When a Se substitutional on S (site 1 of 6) in NbWMoS6 in P3m1 (1 of 24 replaced) is calculated with r2SCAN+D3(BJ), the substitutional energy is 0.58 eV.

When SiAsS in P-1 is calculated with HSE06+D3, the CBM effective mass is 0.52 m₀.

When the CoPd3Ni4(100) surface in I4/mmm (slab thickness = 3.7 Å) is calculated with SevenNet-l3i5 (machine-learned potential), the specific surface energy is 1.55 J/m^2.

When a neutral Nb vacancy in NbPd6Sn in P4/mmm (32 atoms per supercell, pure elements as reference) is calculated with MS1 (remark: doubtful: it includes the strain energy of another functional's geometry), the formation energy is 2.15 eV.

Experiment gives undoped MgSe (zinc blende, F-43m) a band gap of 4.05 eV (300 K). When an Ir substitutional on Mg in B4 MgSe (Ir doping level: 6.25%) is calculated with LDA (remark: doubtful), the calculated width of the largest electronic gap close to EF is 0.612 eV.

We ran HISS on the Ru2Co(0001) surface in P-3m1 (slab thickness = 12.6 Å) and found that its electronic density of states near the Fermi level (within about 0.2 eV) is 0.511 states/eV per atom, its spin polarization near EF is -30.68 % and its max. atomic spin moment ms is 2.180 Bohr magnetons.

When the TiNbGe(10-10) surface in P-62m (slab thickness = 5.9 Å) is calculated with HSE06, the calculated bandgap is 0.00 eV.

When a neutral Cd vacancy in CdHg2STe2 in C2 (24 atoms per supercell, pure elements as reference) is calculated with PBEsol, the formation energy is 1.98 eV.

We ran PBEsol+DMFT on pyrochlore Mn2Sb2O7 (remark: not the ground state) and found that its highest long-lived on-site d-electron moment in the paramagnetic (PM) phase is 4.893 Bohr magnetons and its max. instantaneous d moment is 4.904 Bohr magnetons.

When a Br substitutional on Se (site 2 of 2) in Ca5MnSe6 in C2/m (1 of 18 replaced) is calculated with N12, the net spin magnetic moment per cell is 14 Bohr magnetons and the max. atomic spin moment ms is 4.191 Bohr magnetons.

When a neutral Si vacancy in Ni5Si2 in Cccm (28-atom cell) is calculated with r2SCAN+rVV10, the electronic density of states near the Fermi level (within about 0.4 eV) is 0.713 states/eV per atom.

When an As substitutional on O (next to 2 Ti) in orthorhombic BaTiO3 (1 of 24 replaced) is calculated with r2SCAN+rVV10, the net spin magnetic moment per cell is 1 Bohr magnetons and the max. atomic spin moment ms is 0.396 Bohr magnetons.

We ran BEEF-vdW on the MnAu3(100) surface in I4/mmm (slab thickness = 6.0 Å) and found that its electronic density of states near the Fermi level (within about 0.2 eV) is 0.483 states/eV per atom and its max. atomic spin moment ms is 4.140 Bohr magnetons.

When the RuBiSb(010) surface in P21/c (slab thickness = 13.6 Å) is calculated with MACE-MPA-0 (machine-learned potential), the specific surface energy is 0.83 J/m^2.

We ran LDA on BaCaZnS3 in Cmcm and found that its calculated width of the largest electronic gap close to EF is 1.968 eV and its calculated highest occupied to lowest unoccupied eigenvalue gap is 1.968 eV.

We ran HSE06 on the AgSO4(100) surface in I-4 (slab thickness = 11.7 Å) and found that its calculated bandgap is 0.00 eV.

When TiAg2Al9 in P4/mmm is calculated with PBEsol, the bulk elastic modulus is 98 GPa.

We ran LDA on Rb4GaI5 in I4 and found that its CBM effective mass is 0.65 m₀.

When Sr2La2O5 in Cmce is calculated with N12-SX, the calculated width of the largest electronic gap close to EF is 5.050 eV and the calculated highest occupied to lowest unoccupied eigenvalue gap is 5.050 eV.

When MgCd2CuO4 in Cmmm is calculated with r²SCAN, the mean atomic volume is 11.8 Å3/atom.

When a 2D slab of Zr3NbSe8 in R-3m (layer number N = 1) is calculated with LDA, the workfunction is 5.41 eV.

When the (110) surface of TiMnIrSn in F-43m (4.4 Å film) is calculated with r²SCAN (remark: doubtful), the average nearest-neighbour interatomic distance is 2.596 Å, the z_max − z_min of the slab's atomic positions is 3.126 Å and the minimum atomic pair distance r_min is 2.521 Å.

When the (110) surface of Pb3Se2Te in P2/m (3.8 Å film) is calculated with HSEsol, the calculated min. direct gap is 0.780 eV.

We ran MS1 on a 2D slab of TiGeTe6 in C2/m (thickness of 2 layers) and found that its electron affinity χ is 4.36 eV.